{"compound": "unsupported (001) slab of rutile GeO2 (space group P42/mnm) containing 10 cation layers", "system": "(2×2) surface cell of 78 Å², 8 H2O adsorbed per side", "method": "one-shot HSE06 on r2SCAN+rVV10 orbitals and geometries", "remark": "not checked against measurements", "energy with respect to bulk rutile (P42/mnm) and gas-phase H2O at 0 K [meV per cation]": -48.9}